Calculated properties

| crystal | space group | system | method | remark | result |
|---|---|---|---|---|---|
| one hafnium atom incorporated in MnP-type RhSi at the rhodium lattice site 0.5 Å below the (011) surface terminated by silicon | - | lattice parameters b < a < c | RPBE on rescaled rev-vdW-DF2 geometries | the same calculation in rev-vdW-DF2 missed its lab check on pure metals | Hf-for-Rh substitution energy vs. solid hafnium and rhodium 1.29 eV; E_seg (vs. equivalent site 3.3 Å deep, negative when this site is preferred) 0.14 eV |
| thermal ALD of ruthenium films on Ru(0001) from RuCl4, with SiH4 as the second reactant | - | doses: 10 Pa for 2 s then 100 Pa for 10 s, with 5 s purges | a mean-field microkinetic model on optB88-vdW//rev-vdW-DF2 (worse than guessing on published processes) | this model missed its lab check; some by-products' volatility is assumed; self-limited growth, with solid Ru2Si3 favoured | net Ru deposition per ALD cycle at 100 °C 6.9 atoms/nm² |
| the gas-phase reaction CF2CO → CF2 + CO | - | - | a collision-limit estimate on CCSD(T)//PBE0-D3(BJ) with Lindemann falloff | not checked against measurements | upper bound on the rate constant as log10(k/s⁻¹), 300 °C, 100 Pa N2 6.9 |
| layered hexagonal polymorph of AlN (kept unbuckled) with yttrium on 16.7% of all metal sites (those of one basal plane filled before the adjacent plane is started) | - | Al40Y8N48 cell at its equilibrium lattice parameters | r²SCAN+rVV10 | not checked against measurements | a-axis length 3.449 angstrom; c 4.282 angstrom |
| Ti(NH2)4⁻(g) → Ti(NH2)3(g) + NH2⁻(g) | - | - | ωB97M-V//ωB97X-D3(BJ) | not checked against measurements | 0 K dissociation energy 3.15 eV |
| surface decomposition of CH3CH2CH* to CH3CH2C* + H* on the Al termination of Al3Ti(110) | - | - | harmonic transition-state theory on optB88-vdW//rev-vdW-DF2 | the same calculation in rev-vdW-DF2 missed its lab check on barriers | log10(k_f/s⁻¹) at 200 °C 8.7; log10(k_f/s⁻¹) at 300 °C 9.5; log10(k_f/s⁻¹) at 400 °C 10.1; common logarithm of the rate constant of the back reaction in s⁻¹ per site, at 300 °C and unit coverages 10.3 |
| reaction of Al(C2H5)3 with HI to form Al(C2H5)2I and C2H6 in the gas phase | - | - | ωB97M-V//ωB97X-D3(BJ) | - | ΔH of reaction at 298 K -171.4 kJ/mol; Gibbs free energy of reaction at 100 °C and 1 bar -171.8 kJ/mol; Gibbs free energy of reaction at 200 °C and 1 bar -172.1 kJ/mol; Gibbs free energy of reaction at 300 °C and 1 bar -172.2 kJ/mol; Gibbs free energy of reaction at 400 °C and 1 bar -172.2 kJ/mol |
| SrTiO3 in the perovskite structure with 1 La and 1 Al substituting for Sr and Ti, respectively, per 4 f.u. | - | lowest-energy configuration found, zero stress, space group P2, pseudocubic axes with a ≤ b ≤ c | PBEsol on r²SCAN+rVV10 geometries | not checked against measurements | mean Born dynamical charge of oxygen in the a direction -2.97 e; ⟨Z*_bb⟩ of O -2.90 e; ⟨Z*_cc⟩ of O -2.97 e |
| SiI3N(C(CH3)(NCH3))(CH3) adsorbed on Co/Si-terminated CoSi(100) | - | - | RPBE//rev-vdW-DF2 | the same calculation in rev-vdW-DF2 missed its lab check; a lower, chelated state may have been missed; some starts fell apart, so it may be short-lived | adsorbate binding energy (negative = attractive) 0.46 eV; E_form relative to CH4, NH3, SiH4, HI and H2 gases 3.77 eV |
| polar o-Hf0.5Zr0.5O2 with 6.25% of the cations replaced by Sc and 1.56% of the O sites left vacant as compensation | - | Hf15Zr15Sc2O63 SQS (one configuration), (001) film strained biaxially by +1%, collective polarization reversal with role reversal of polar and spacer layers | r²SCAN+rVV10 | this method missed its lab check; real films switch at far lower fields | intrinsic coercive field from max. dE/dP along the path, forward switching 23.7 MV/cm; intrinsic coercive field for backward switching, from the steepest slope of the energy path 29.5 MV/cm |
| (La, Ce)-codoped HfO2 in the antipolar Pbca structure (6.25% and 3.12% cation substitution, respectively, with compensating vacancies at 1.56% of O sites) | - | zero external stress, random alloy modelled by one Hf29La2CeO63 SQS | HSE06 on r²SCAN+rVV10 geometries | not checked against measurements | shift of the highest occupied level from its position in the polar Pca2_1 phase, using anion alignment -0.07 eV; CBM position referenced to the CBM of the polar Pca21 phase, using anion alignment -0.02 eV |
| ordered Hf0.5Zr0.5O2 | No. 7 | C atom occupying an O lattice site, polar orthorhombic phase, Hf and Zr in alternate (001) planes, charge +1, spin 1/2, on the O site with 2 Hf and 2 Zr at a mean 2.19 Å, about C1 symmetry, nucleus: Hf with 6 O at 2.06 to 2.25 Å and 1 C at 2.36 Å, 2.36 Å from the atom with the most spin | HSE | this charge is never the stable one; the isotropic part lacks core polarization | Hf-177 isotropic HFCC 76.3 MHz; b(¹⁷⁷Hf) in A∥ = a + 2b 7.64 MHz |
| beta-Si3N4 | P63/m | interstitial C, net spin 1 μB at charge -3 and 0 μB at charge -4, in a metastable form at charge -3 | HSE | one charge is never the lowest (negative U); the same atoms are lower as another defect; an unsure charge correction; such values missed their lab check | reorganization energy in charge state -3, from the optimized geometry of charge state -4 1.26 eV; Huang–Rhys factor in charge state -3, starting from the geometry of charge state -4 17; effective phonon energy at charge -3, -3/-4 configuration coordinate 66 meV; reorganization energy in charge state -4, from the optimized geometry of charge state -3 1.52 eV; Huang–Rhys factor in charge state -4, starting from the geometry of charge state -3 18; effective phonon energy at charge -4, -3/-4 configuration coordinate 81 meV |
| gas-phase ion-pair formation e⁻ + SnMeBr3 → SnMeBr2⁺ + Br⁻ + e⁻ | - | - | B2GP-PLYP-D3(BJ)//ωB97X-D3(BJ) | not checked against measurements | E_th (thermochemical, 0 K) 7.50 eV |
| Mo | No. 229 | B substitutional | PBEsol + defect scattering theory | - | dρ_0/dc (c → 0) 6.01 μΩ cm per at.% |
| a 5-layer stack of WS2 in AbA CaC AbA BcB CbC stacking | - | sites lettered from the bottom, anions in capitals | r²SCAN+rVV10 | not checked against measurements | mean on-site electrostatic potential of layer 2 with respect to that of layer 1 (layers labeled from the bottom) 60.6 mV; electron transfer into layer 2 from the underlying layer 1 -1.74 ×10¹² cm⁻²; mean on-site electrostatic potential of layer 3 with respect to that of layer 2 (layers labeled from the bottom) -54.5 mV; electron transfer into layer 3 from the underlying layer 2 1.72 ×10¹² cm⁻²; mean on-site electrostatic potential of layer 4 with respect to that of layer 3 (layers labeled from the bottom) -55.6 mV; electron transfer into layer 4 from the underlying layer 3 1.70 ×10¹² cm⁻² |